First-principles data

We ran r²SCAN+U fit to orders, Monte Carlo on orthorhombic RbFeO₂ (rubidium iron oxide) [Pna2₁, #33] (transition: Néel) and found that its Néel temperature from energy mapping is 821 K.